Calculated properties

Task: estimate the r²SCAN, for the best-conducting or the mean polarisation result for orthorhombic RhNb5 (Cmmm).
Answer: lowest plasmon energy (best-conducting or mean polarization) 10.93 eV